Calculated properties

Formula  Functional  Cd-L bond length (L bound through I) [Å]  Intrinsic atomic orbital partial charge on the central cadmium [e]  net Bader charge on the Cd center [e]
gaseous CdI  PBE0-D3(BJ)  2.688  0.65  0.43